Simulation summary

## La2Cl3I3 (space group Amm2), -1.5% uniaxial strain along [100]
MACE-MPA-0+D3(BJ) (machine-learned potential) results
volume: 31.6 Å³ per atom